Q: What does HISS give for a near-interface Ge dangling-bond defect backed by one Ge and two Si at SiO2 on relaxed Si0.5Ge0.5(001) (0.9 Å into the Si0.5Ge0.5 from interface 1, total charge 0, reaction: Ge-H + HF → Ge-F + H2) (remark: one path at one site in one model; not checked against measurements)?
A: The reactant-state energy measured from the neutral passivated site and a gas-phase HF molecule at infinite separation is -0.13 eV, the transition state (TS) energy with the non-interacting neutral passivated defect and HF gas molecule as the reference is 1.94 eV, the energy of the final state with respect to the neutral passivated site alone and a free HF molecule is 0.86 eV and the reaction energy for infinitely separated reactants and products is -0.17 eV.

Q: What does HISS give for a Si dangling bond backed by two O and one Si near the SiO2/Si(111) interface (1.4 Å into the amorphous SiO2 from interface 1, total charge 0, reaction: Si-H + HF → Si-F + H2) (remark: one path at one site in one model; an end point may not be fully relaxed; not checked against measurements)?
A: The reactant-state energy measured from the neutral passivated site and a gas-phase HF molecule at infinite separation is 0.02 eV, the transition state (TS) energy with the non-interacting neutral passivated defect and HF gas molecule as the reference is 1.19 eV and the reaction energy for infinitely separated reactants and products is -1.36 eV.